Calculated properties

PET-OMAD-S (machine-learned potential) predicts that zinc-blende CoN (-1.2% uniaxial strain along [111]) has an energy relative to the unstrained cell of 0.441 meV/atom and a uniaxial stress, positive in tension of -1.375 GPa.
WC predicts that the niobium oxide NbO₂ in C2/m (+0.75% biaxial strain in the (001) plane) has an energy relative to the unstrained cell of 1.969 meV/atom and a mean in-plane stress, positive in tension of 3.116 GPa.